Relaxed structures from a DFT study of Si on Hf's site next to W on Hf's site in HfZrO4 (Pc)

They can include metastable forms and reference structures, such as a clean host or a free molecule. Learned potentials proposed many of the starting structures, and made any amorphous part.

A periodic cell (Hf22O96SiWZr24, charge +2), relaxed in HSE06:
144
Lattice="-5.2703 -10.0914 5.0721 -5.2277 5.0457 -10.1443 5.2845 -5.0457 -10.1443" pbc="T T T"
Zr -0.082 -1.177 -17.779
O -1.723 -5.176 -16.554
O -1.369 0.074 -16.46
O -0.609 -2.4 -15.984
Si 0.573 -3.37 -15.384
W -2.452 -6.167 -15.189
Hf -2.418 -1.223 -15.179
O -1.274 -4.952 -14.069
O -3.749 -5.329 -14.014
O -3.761 -0.211 -13.932
O -1.124 0.133 -13.94
O 0.722 -2.944 -13.771
O -1.94 -7.214 -13.535
O -4.544 -7.937 -13.383
O -4.506 -2.915 -13.426
O -1.865 -2.196 -13.403
Zr -0.104 -6.167 -12.775
Zr -2.758 -8.895 -12.669
Zr -5.422 -6.268 -12.65
Zr -2.729 -3.884 -12.71
Zr 2.528 -3.914 -12.7
Zr -0.104 -1.218 -12.672
Zr -2.733 1.179 -12.663
O -1.363 -4.852 -11.461
O -4.008 -10.262 -11.399
O -1.359 -9.877 -11.405
O -4.014 -5.233 -11.446
O 1.229 -5.215 -11.398
O 3.856 -4.877 -11.392
O -4.005 -0.184 -11.358
O -1.375 0.166 -11.404
O -0.708 -7.234 -10.952
O 1.852 -2.787 -11.038
O -3.329 -7.893 -10.88
O -5.989 -7.29 -10.898
O -3.323 -2.86 -10.889
O -5.965 -2.214 -10.893
O -0.712 -2.204 -10.912
O -3.334 2.231 -10.909
Hf 0.202 -8.877 -10.163
Hf -2.414 -6.214 -10.174
Hf -2.362 -11.164 -10.109
Hf -5.054 -8.927 -10.131
Hf 2.814 -6.224 -10.135
Hf -5.048 -3.867 -10.146
Hf 0.195 -3.866 -10.149
Hf -2.435 -1.187 -10.134
Hf -5.056 1.175 -10.115
O -3.785 -10.27 -8.856
O -1.158 -9.887 -8.865
O -3.806 -5.214 -8.892
O 1.453 -5.207 -8.872
O -6.432 -4.873 -8.869
O -1.185 -4.859 -8.905
O 4.081 -4.869 -8.874
O -1.181 0.189 -8.86
O -3.794 -0.202 -8.765
O -6.408 0.199 -8.815
O -1.886 -12.297 -8.381
O -4.533 -7.897 -8.358
O 0.721 -7.883 -8.356
O -1.901 -7.218 -8.38
O 0.743 -2.844 -8.375
O -1.883 -2.199 -8.374
O -4.486 2.232 -8.398
O -7.137 -7.24 -8.349
O 3.362 -7.216 -8.331
O -4.554 -2.838 -8.349
O -7.112 -2.191 -8.327
Zr -7.976 -3.879 -7.651
Zr -0.154 -11.279 -7.594
Zr -2.776 -8.872 -7.587
Zr 2.443 -8.867 -7.614
Zr -5.379 -6.225 -7.593
Zr -0.161 -6.2 -7.616
Zr 2.483 -3.879 -7.573
Zr -2.799 -3.837 -7.622
Zr -0.158 -1.197 -7.59
Zr -2.763 1.211 -7.613
Zr -5.406 -1.156 -7.492
O 1.132 -10.292 -6.259
O -4.056 -10.249 -6.328
O -1.447 -9.921 -6.325
O -4.032 -5.17 -6.321
O 1.213 -5.245 -6.317
O -9.27 -5.107 -6.312
O -6.66 -4.81 -6.314
O -1.425 -4.844 -6.33
O -1.534 0.142 -6.298
O -4.444 0.296 -6.177
O -3.459 -2.675 -5.901
O -0.735 -12.312 -5.813
O -3.363 -7.864 -5.818
O 1.917 -7.923 -5.791
O -5.971 -7.217 -5.803
O -0.736 -7.246 -5.84
O 1.909 -2.866 -5.809
O -0.712 -2.228 -5.803
O -3.306 2.337 -5.838
O -8.542 -2.651 -5.683
O -6.028 -2.122 -5.656
Hf -2.479 -11.273 -5.077
Hf -5.081 -8.908 -5.06
Hf 0.12 -8.898 -5.069
Hf -7.693 -6.209 -5.063
Hf -2.445 -6.212 -5.065
Hf 0.185 -3.89 -5.051
Hf 0.133 -13.951 -5.028
Hf -5.081 -3.852 -5.034
Hf -2.396 -1.229 -4.959
O -3.816 -10.259 -3.797
O -1.18 -9.946 -3.795
O -9.073 -5.21 -3.797
O -3.812 -5.208 -3.805
O -6.448 -4.861 -3.794
O -1.171 -4.904 -3.785
O -1.124 0.148 -3.767
O -3.719 -0.287 -3.719
O -1.932 -12.315 -3.31
O -4.532 -7.896 -3.266
O -1.897 -7.257 -3.292
O -7.158 -7.228 -3.288
O -4.533 -2.87 -3.255
O 0.744 -2.872 -3.278
O -1.836 -2.25 -3.255
Zr -2.787 -8.906 -2.509
Zr -0.141 -6.262 -2.506
Zr -5.393 -6.227 -2.527
Zr -2.77 -3.892 -2.497
Zr -0.096 -1.204 -2.481
O -4.099 -10.255 -1.24
O -1.437 -9.945 -1.246
O -4.032 -5.23 -1.246
O -1.399 -4.874 -1.226
O -3.344 -7.898 -0.692
O -5.979 -7.239 -0.741
O -3.336 -2.86 -0.713
O -0.709 -2.184 -0.702
Hf -2.473 -11.288 0.016
Hf -5.087 -8.891 0.035
Hf -2.443 -6.222 0.048
O -3.804 -10.276 1.286
O -3.835 -5.218 1.292
O -4.521 -7.904 1.836

A periodic cell (Hf22O96SiWZr24, charge +2), relaxed in HSE06:
144
Lattice="-5.2703 -10.0914 5.0721 -5.2277 5.0457 -10.1443 5.2845 -5.0457 -10.1443" pbc="T T T"
Zr -0.087 -1.221 -17.706
O -1.727 -5.185 -16.61
O -1.362 0.059 -16.435
O -0.635 -2.465 -15.88
W -2.414 -6.183 -15.238
Hf -2.407 -1.24 -15.176
Si 0.36 -3.646 -15.138
O -0.922 -4.766 -14.285
O -3.546 -5.21 -14.042
O -3.771 -0.208 -13.933
O -1.133 0.156 -13.921
O -1.883 -7.084 -13.559
O 0.7 -2.911 -13.58
O -4.485 -7.882 -13.413
O -4.507 -2.887 -13.418
O -1.885 -2.144 -13.372
Zr -0.05 -6.122 -12.815
Zr -2.738 -8.872 -12.659
Zr 2.549 -3.879 -12.677
Zr -0.09 -1.199 -12.653
Zr -2.737 1.173 -12.659
Zr -5.412 -6.283 -12.606
Zr -2.726 -3.783 -12.639
O -4.019 -5.209 -11.45
O -1.353 -4.86 -11.525
O -4.001 -10.269 -11.386
O -1.397 -9.909 -11.392
O 1.248 -5.223 -11.415
O 3.862 -4.878 -11.362
O -4.003 -0.18 -11.35
O -1.374 0.194 -11.374
O -0.725 -7.254 -11.002
O 1.893 -2.805 -10.96
O -3.348 -7.874 -10.904
O -5.99 -7.297 -10.882
O -3.326 -2.843 -10.863
O -5.973 -2.219 -10.903
O -0.716 -2.203 -10.89
O -3.343 2.25 -10.907
Hf 0.165 -8.886 -10.166
Hf -2.402 -6.21 -10.198
Hf 0.219 -3.855 -10.152
Hf -2.422 -11.243 -10.108
Hf -5.053 -8.938 -10.109
Hf 2.82 -6.238 -10.124
Hf -5.063 -3.867 -10.131
Hf -2.416 -1.15 -10.098
Hf -5.048 1.177 -10.11
O -1.177 -9.906 -8.868
O -3.803 -5.224 -8.902
O 1.457 -5.212 -8.878
O -6.428 -4.881 -8.856
O -1.18 -4.863 -8.938
O -3.792 -10.264 -8.847
O 4.097 -4.886 -8.833
O -3.785 -0.183 -8.755
O -6.415 0.197 -8.844
O -1.159 0.178 -8.837
O 0.706 -7.886 -8.37
O -1.897 -7.226 -8.408
O 0.748 -2.852 -8.362
O -7.118 -2.206 -8.357
O -1.88 -2.2 -8.355
O -4.504 2.229 -8.379
O -1.889 -12.281 -8.345
O -4.529 -7.901 -8.347
O -7.139 -7.24 -8.329
O 3.356 -7.219 -8.31
O -4.546 -2.847 -8.35
Zr -0.15 -11.272 -7.595
Zr -2.762 -8.879 -7.585
Zr 2.424 -8.867 -7.624
Zr -5.38 -6.238 -7.578
Zr -0.161 -6.201 -7.622
Zr -7.972 -3.88 -7.649
Zr 2.486 -3.892 -7.568
Zr -2.793 -3.849 -7.633
Zr -0.151 -1.197 -7.578
Zr -5.396 -1.15 -7.53
Zr -2.832 1.225 -7.489
O -4.04 -10.257 -6.306
O 1.127 -10.292 -6.259
O -1.435 -9.912 -6.31
O -4.026 -5.18 -6.328
O 1.217 -5.247 -6.325
O -9.271 -5.093 -6.289
O -1.418 -4.853 -6.347
O -6.662 -4.813 -6.301
O -1.523 0.123 -6.277
O -4.456 0.209 -6.221
O -3.429 -2.712 -5.89
O -0.718 -12.319 -5.809
O -3.364 -7.861 -5.819
O 1.897 -7.909 -5.816
O -5.968 -7.204 -5.759
O -0.739 -7.248 -5.847
O 1.918 -2.874 -5.802
O -0.702 -2.231 -5.785
O -8.529 -2.623 -5.716
O -6.02 -2.137 -5.691
O -3.418 2.205 -5.66
Hf -2.445 -11.27 -5.053
Hf 0.145 -8.886 -5.063
Hf -2.448 -6.212 -5.07
Hf 0.194 -3.899 -5.053
Hf 0.12 -13.965 -5.001
Hf -5.074 -8.909 -5.038
Hf -7.704 -6.208 -5.035
Hf -5.064 -3.859 -5.048
Hf -2.387 -1.245 -4.958
O -3.778 -10.247 -3.776
O -1.107 -9.974 -3.777
O -9.065 -5.188 -3.766
O -3.823 -5.203 -3.806
O -1.184 -4.891 -3.793
O -6.449 -4.821 -3.774
O -3.708 -0.173 -3.791
O -1.113 0.148 -3.743
O -1.908 -12.33 -3.288
O -4.538 -7.893 -3.25
O -1.896 -7.259 -3.302
O 0.739 -2.871 -3.275
O -4.501 -2.82 -3.295
O -7.205 -7.214 -3.23
O -1.852 -2.223 -3.226
Zr -2.781 -8.893 -2.488
Zr -5.423 -6.234 -2.516
Zr -0.15 -6.241 -2.509
Zr -2.781 -3.887 -2.495
Zr -0.091 -1.204 -2.463
O -4.059 -5.224 -1.252
O -4.095 -10.262 -1.222
O -1.447 -9.949 -1.227
O -1.407 -4.875 -1.239
O -3.364 -7.89 -0.699
O -6.026 -7.277 -0.74
O -3.347 -2.865 -0.707
O -0.713 -2.192 -0.691
Hf -2.481 -11.296 0.031
Hf -5.093 -8.904 0.046
Hf -2.451 -6.218 0.042
O -3.799 -10.28 1.302
O -3.846 -5.223 1.286
O -4.523 -7.904 1.833

A periodic cell (Hf22O96SiWZr24, charge +1, net moment 1 μB), relaxed in HSE06:
144
Lattice="-5.2703 -10.0914 5.0721 -5.2277 5.0457 -10.1443 5.2845 -5.0457 -10.1443" pbc="T T T"
Zr -0.088 -1.171 -17.789
O -1.718 -5.201 -16.58
O -1.368 0.073 -16.46
O -0.608 -2.4 -15.984
Si 0.573 -3.369 -15.386
W -2.428 -6.207 -15.175
Hf -2.415 -1.227 -15.174
O -3.812 -5.328 -13.972
O -1.296 -4.909 -14.003
O -3.759 -0.205 -13.936
O -1.12 0.135 -13.939
O 0.724 -2.94 -13.774
O -1.923 -7.223 -13.534
O -4.534 -7.937 -13.391
O -4.506 -2.898 -13.426
O -1.872 -2.187 -13.392
Zr -0.112 -6.15 -12.772
Zr -2.76 -8.901 -12.671
Zr -5.409 -6.248 -12.672
Zr -2.741 -3.911 -12.727
Zr 2.53 -3.911 -12.698
Zr -0.111 -1.228 -12.673
Zr -2.73 1.174 -12.663
O -4.01 -10.261 -11.402
O -1.36 -9.879 -11.403
O -4.014 -5.237 -11.423
O 1.23 -5.212 -11.396
O 3.862 -4.876 -11.4
O -1.367 -4.85 -11.435
O -4.01 -0.19 -11.361
O -1.38 0.157 -11.405
O 1.841 -2.787 -11.042
O -3.322 -7.897 -10.88
O -5.98 -7.287 -10.899
O -0.706 -7.232 -10.946
O -3.325 -2.863 -10.873
O -5.963 -2.213 -10.896
O -0.71 -2.203 -10.902
O -3.325 2.206 -10.898
Hf 0.205 -8.873 -10.159
Hf -2.414 -6.214 -10.165
Hf -2.361 -11.166 -10.106
Hf -5.053 -8.92 -10.133
Hf 2.824 -6.221 -10.13
Hf -5.048 -3.864 -10.136
Hf 0.191 -3.871 -10.144
Hf -2.441 -1.196 -10.136
Hf -5.059 1.172 -10.12
O -3.784 -10.271 -8.857
O -1.153 -9.891 -8.862
O -3.799 -5.219 -8.881
O 1.46 -5.203 -8.872
O -6.423 -4.882 -8.868
O -1.179 -4.865 -8.891
O 4.087 -4.863 -8.878
O -1.186 0.188 -8.86
O -3.797 -0.206 -8.767
O -6.41 0.198 -8.83
O -1.894 -12.297 -8.382
O -4.531 -7.9 -8.358
O 0.724 -7.88 -8.36
O -7.138 -7.248 -8.351
O -1.9 -7.224 -8.372
O 0.745 -2.844 -8.371
O -7.114 -2.201 -8.362
O -1.881 -2.201 -8.369
O -4.488 2.23 -8.4
O 3.364 -7.219 -8.331
O -4.55 -2.847 -8.341
Zr -0.144 -11.278 -7.582
Zr -2.777 -8.877 -7.586
Zr 2.45 -8.889 -7.599
Zr -5.383 -6.224 -7.594
Zr -0.153 -6.209 -7.606
Zr -7.992 -3.85 -7.606
Zr 2.494 -3.874 -7.574
Zr -2.797 -3.842 -7.618
Zr -0.159 -1.196 -7.591
Zr -2.768 1.208 -7.617
Zr -5.423 -1.158 -7.496
O -4.063 -10.251 -6.33
O 1.111 -10.254 -6.288
O -1.461 -9.923 -6.322
O -9.274 -5.168 -6.31
O -4.029 -5.18 -6.318
O 1.216 -5.239 -6.318
O -6.658 -4.85 -6.319
O -1.421 -4.845 -6.326
O -1.538 0.138 -6.304
O -4.442 0.291 -6.171
O -3.439 -2.693 -5.89
O -0.765 -12.309 -5.813
O -3.363 -7.87 -5.813
O 1.919 -7.913 -5.79
O -5.973 -7.234 -5.806
O -0.732 -7.249 -5.833
O 1.917 -2.863 -5.804
O -8.61 -2.735 -5.793
O -0.705 -2.222 -5.798
O -3.307 2.337 -5.841
O -6.029 -2.184 -5.717
Hf 0.171 -13.931 -5.055
Hf -2.489 -11.274 -5.08
Hf -5.087 -8.915 -5.062
Hf 0.131 -8.916 -5.061
Hf -7.696 -6.221 -5.067
Hf -2.441 -6.216 -5.065
Hf 0.19 -3.888 -5.053
Hf -5.083 -3.86 -5.04
Hf -2.401 -1.229 -4.961
O -3.832 -10.266 -3.796
O -1.21 -9.928 -3.797
O -9.067 -5.215 -3.797
O -3.809 -5.214 -3.801
O -6.447 -4.869 -3.794
O -1.169 -4.9 -3.789
O -1.128 0.148 -3.777
O -3.72 -0.283 -3.717
O -1.931 -12.305 -3.306
O -4.537 -7.9 -3.272
O -1.904 -7.25 -3.286
O -7.158 -7.233 -3.286
O -4.537 -2.862 -3.267
O 0.744 -2.875 -3.274
O -1.84 -2.249 -3.259
Zr -2.79 -8.91 -2.517
Zr -0.142 -6.26 -2.51
Zr -5.394 -6.231 -2.527
Zr -2.778 -3.887 -2.502
Zr -0.097 -1.203 -2.492
O -1.433 -9.938 -1.25
O -4.093 -10.258 -1.241
O -4.038 -5.224 -1.25
O -1.404 -4.871 -1.234
O -3.351 -7.891 -0.714
O -5.983 -7.243 -0.746
O -3.336 -2.854 -0.719
O -0.71 -2.191 -0.708
Hf -2.463 -11.278 0.021
Hf -5.082 -8.892 0.032
Hf -2.445 -6.222 0.036
O -3.801 -10.266 1.291
O -3.829 -5.218 1.284
O -4.537 -7.899 1.806

A periodic cell (Hf22O96SiWZr24, charge +1, net moment 1 μB), relaxed in HSE06:
144
Lattice="-5.2703 -10.0914 5.0721 -5.2277 5.0457 -10.1443 5.2845 -5.0457 -10.1443" pbc="T T T"
Zr -0.089 -1.205 -17.72
O -1.731 -5.226 -16.647
O -1.36 0.065 -16.438
O -0.639 -2.457 -15.877
W -2.428 -6.215 -15.227
Hf -2.401 -1.241 -15.174
Si 0.341 -3.642 -15.126
O -0.959 -4.715 -14.252
O -3.674 -5.247 -13.966
O -3.769 -0.203 -13.936
O -1.13 0.156 -13.925
O 0.703 -2.901 -13.577
O -1.886 -7.076 -13.533
O -4.485 -7.891 -13.412
O -4.513 -2.876 -13.415
O -1.894 -2.143 -13.362
Zr -0.062 -6.112 -12.815
Zr -2.738 -8.872 -12.66
Zr 2.547 -3.876 -12.678
Zr -2.738 -3.82 -12.679
Zr -0.098 -1.201 -12.653
Zr -2.735 1.17 -12.662
Zr -5.382 -6.244 -12.645
O -1.355 -4.853 -11.517
O -4.003 -10.266 -11.388
O -1.396 -9.909 -11.389
O -4.013 -5.213 -11.415
O 1.248 -5.222 -11.417
O 3.869 -4.873 -11.372
O -4.008 -0.185 -11.353
O -1.381 0.184 -11.378
O -0.715 -7.245 -10.987
O 1.888 -2.808 -10.96
O -3.333 -7.88 -10.895
O -5.97 -7.284 -10.891
O -3.319 -2.848 -10.87
O -5.967 -2.212 -10.905
O -0.705 -2.195 -10.875
O -3.333 2.227 -10.899
Hf 0.17 -8.88 -10.157
Hf -2.401 -6.207 -10.191
Hf 0.218 -3.858 -10.151
Hf -2.423 -11.244 -10.105
Hf -5.052 -8.924 -10.115
Hf 2.832 -6.232 -10.122
Hf -5.057 -3.86 -10.125
Hf -2.425 -1.163 -10.102
Hf -5.049 1.174 -10.112
O -1.17 -9.91 -8.865
O -3.793 -5.228 -8.886
O 1.466 -5.206 -8.879
O -6.415 -4.89 -8.857
O -1.173 -4.867 -8.931
O -6.414 0.196 -8.858
O -3.791 -10.263 -8.848
O 4.106 -4.875 -8.844
O -3.787 -0.184 -8.753
O -1.166 0.178 -8.84
O 0.711 -7.886 -8.363
O -1.894 -7.228 -8.399
O 0.75 -2.851 -8.357
O -7.117 -2.221 -8.393
O -1.878 -2.203 -8.354
O -4.507 2.233 -8.381
O -1.894 -12.279 -8.341
O -4.528 -7.904 -8.346
O -7.136 -7.249 -8.338
O 3.359 -7.217 -8.307
O -4.538 -2.852 -8.349
Zr -0.14 -11.273 -7.583
Zr -2.763 -8.881 -7.585
Zr 2.44 -8.886 -7.606
Zr -5.382 -6.235 -7.579
Zr -0.152 -6.207 -7.616
Zr -7.982 -3.855 -7.608
Zr -2.791 -3.851 -7.628
Zr 2.501 -3.879 -7.573
Zr -0.153 -1.194 -7.582
Zr -5.413 -1.155 -7.521
Zr -2.843 1.226 -7.487
O -4.044 -10.257 -6.309
O 1.117 -10.27 -6.265
O -1.443 -9.911 -6.31
O -9.274 -5.153 -6.289
O -4.024 -5.185 -6.322
O 1.224 -5.243 -6.327
O -6.661 -4.86 -6.308
O -1.414 -4.852 -6.345
O -1.53 0.119 -6.285
O -4.472 0.209 -6.209
O -3.421 -2.718 -5.884
O -0.744 -12.309 -5.803
O -3.361 -7.866 -5.814
O 1.903 -7.91 -5.8
O -5.969 -7.222 -5.761
O -0.733 -7.245 -5.838
O 1.928 -2.87 -5.797
O -8.596 -2.711 -5.811
O -0.699 -2.226 -5.781
O -6.04 -2.207 -5.745
O -3.422 2.206 -5.658
Hf -2.456 -11.269 -5.056
Hf 0.149 -8.9 -5.055
Hf -2.445 -6.213 -5.068
Hf -5.074 -3.863 -5.054
Hf 0.201 -3.896 -5.057
Hf 0.162 -13.943 -5.032
Hf -5.081 -8.916 -5.04
Hf -7.707 -6.221 -5.038
Hf -2.394 -1.242 -4.961
O -3.799 -10.255 -3.776
O -1.154 -9.944 -3.781
O -9.058 -5.192 -3.768
O -3.82 -5.207 -3.798
O -1.182 -4.884 -3.798
O -6.449 -4.826 -3.774
O -3.722 -0.169 -3.794
O -1.119 0.149 -3.754
O -1.905 -12.31 -3.284
O -4.544 -7.895 -3.256
O -1.905 -7.248 -3.294
O 0.737 -2.874 -3.272
O -4.512 -2.815 -3.302
O -7.205 -7.218 -3.225
O -1.861 -2.219 -3.229
Zr -2.784 -8.897 -2.499
Zr -5.423 -6.235 -2.514
Zr -0.151 -6.237 -2.512
Zr -2.787 -3.882 -2.497
Zr -0.093 -1.201 -2.475
O -4.088 -10.264 -1.226
O -1.435 -9.936 -1.236
O -4.064 -5.217 -1.25
O -1.411 -4.871 -1.247
O -3.369 -7.882 -0.719
O -6.03 -7.28 -0.742
O -3.344 -2.859 -0.708
O -0.712 -2.196 -0.697
Hf -2.461 -11.284 0.028
Hf -5.085 -8.904 0.042
Hf -2.451 -6.218 0.034
O -3.793 -10.271 1.304
O -3.838 -5.223 1.287
O -4.539 -7.9 1.807

A periodic cell (Hf22O96SiWZr24, net moment 2 μB), relaxed in HSE06:
144
Lattice="-5.2703 -10.0914 5.0721 -5.2277 5.0457 -10.1443 5.2845 -5.0457 -10.1443" pbc="T T T"
Zr -0.088 -1.173 -17.786
O -1.653 -5.115 -16.592
O -1.369 0.072 -16.455
O -0.596 -2.394 -15.974
Si 0.577 -3.378 -15.381
W -2.432 -6.21 -15.154
Hf -2.414 -1.233 -15.172
O -3.861 -5.291 -13.961
O -1.272 -4.892 -13.977
O -3.755 -0.2 -13.942
O -1.116 0.134 -13.936
O 0.733 -2.938 -13.77
O -1.889 -7.25 -13.489
O -4.534 -7.932 -13.388
O -4.503 -2.88 -13.433
O -1.871 -2.186 -13.388
Zr -0.124 -6.151 -12.766
Zr -2.755 -8.894 -12.675
Zr -5.407 -6.234 -12.681
Zr -2.741 -3.924 -12.736
Zr 2.531 -3.911 -12.691
Zr -0.111 -1.234 -12.674
Zr -2.726 1.171 -12.666
O -4.013 -10.264 -11.395
O -1.357 -9.877 -11.407
O -4.012 -5.24 -11.413
O 1.231 -5.209 -11.387
O 3.863 -4.88 -11.4
O -1.369 -4.846 -11.42
O -4.009 -0.197 -11.368
O -1.379 0.151 -11.406
O 1.839 -2.786 -11.037
O -3.316 -7.904 -10.865
O -5.976 -7.285 -10.899
O -0.698 -7.225 -10.919
O -3.32 -2.865 -10.872
O -5.961 -2.213 -10.905
O -0.705 -2.203 -10.897
O -3.314 2.187 -10.891
Hf 0.213 -8.871 -10.153
Hf -2.414 -6.215 -10.16
Hf -2.363 -11.163 -10.11
Hf -5.053 -8.918 -10.134
Hf 2.828 -6.226 -10.123
Hf -5.046 -3.858 -10.129
Hf 0.19 -3.877 -10.139
Hf -2.444 -1.2 -10.136
Hf -5.056 1.17 -10.13
O -3.783 -10.272 -8.854
O -1.156 -9.888 -8.864
O -3.795 -5.222 -8.876
O 1.465 -5.201 -8.869
O -6.412 -4.891 -8.874
O -1.176 -4.868 -8.884
O 4.085 -4.865 -8.869
O -6.413 0.195 -8.871
O -1.187 0.187 -8.862
O -3.797 -0.204 -8.772
O -1.901 -12.294 -8.381
O -4.534 -7.903 -8.353
O 0.72 -7.879 -8.364
O -7.139 -7.252 -8.353
O -1.908 -7.219 -8.358
O 0.746 -2.847 -8.364
O -7.126 -2.2 -8.384
O -1.878 -2.2 -8.367
O -4.492 2.223 -8.399
O 3.371 -7.224 -8.33
O -4.548 -2.846 -8.344
Zr -0.143 -11.276 -7.586
Zr -2.778 -8.878 -7.586
Zr 2.476 -8.922 -7.585
Zr -5.386 -6.221 -7.595
Zr -0.147 -6.22 -7.603
Zr 2.5 -3.874 -7.573
Zr -8.004 -3.823 -7.573
Zr -2.801 -3.839 -7.616
Zr -0.156 -1.195 -7.593
Zr -2.769 1.204 -7.618
Zr -5.455 -1.137 -7.492
O -4.062 -10.252 -6.331
O 1.118 -10.258 -6.314
O -1.458 -9.922 -6.325
O -9.279 -5.217 -6.307
O -4.033 -5.181 -6.319
O 1.216 -5.234 -6.32
O -6.662 -4.874 -6.327
O -1.422 -4.84 -6.326
O -1.524 0.144 -6.308
O -4.392 0.277 -6.156
O -3.422 -2.704 -5.881
O -0.77 -12.307 -5.812
O -3.362 -7.874 -5.808
O 1.914 -7.906 -5.79
O -5.974 -7.244 -5.808
O -0.731 -7.246 -5.828
O 1.922 -2.859 -5.801
O -8.637 -2.825 -5.796
O -6.035 -2.221 -5.78
O -0.7 -2.212 -5.796
O -3.306 2.339 -5.842
Hf 0.188 -13.933 -5.062
Hf -2.486 -11.274 -5.083
Hf -5.089 -8.919 -5.065
Hf 0.145 -8.927 -5.065
Hf -7.701 -6.225 -5.069
Hf -2.439 -6.214 -5.07
Hf 0.191 -3.882 -5.059
Hf -5.093 -3.851 -5.049
Hf -2.411 -1.216 -4.968
O -3.838 -10.272 -3.797
O -1.229 -9.915 -3.802
O -9.069 -5.221 -3.792
O -3.807 -5.221 -3.803
O -6.443 -4.88 -3.802
O -1.167 -4.898 -3.8
O -1.13 0.154 -3.782
O -3.714 -0.285 -3.703
O -1.932 -12.299 -3.306
O -4.542 -7.905 -3.274
O -7.16 -7.235 -3.281
O -1.912 -7.243 -3.284
O -4.529 -2.862 -3.278
O 0.745 -2.877 -3.271
O -1.84 -2.247 -3.272
Zr -2.79 -8.91 -2.524
Zr -0.143 -6.258 -2.52
Zr -5.393 -6.229 -2.531
Zr -2.78 -3.883 -2.516
Zr -0.1 -1.202 -2.501
O -1.432 -9.934 -1.255
O -4.036 -5.221 -1.258
O -1.403 -4.87 -1.255
O -4.086 -10.26 -1.242
O -3.354 -7.889 -0.727
O -5.982 -7.239 -0.744
O -3.333 -2.852 -0.728
O -0.711 -2.197 -0.714
Hf -2.458 -11.268 0.024
Hf -5.077 -8.891 0.028
Hf -2.445 -6.218 0.018
O -3.799 -10.257 1.293
O -3.829 -5.223 1.27
O -4.548 -7.897 1.798
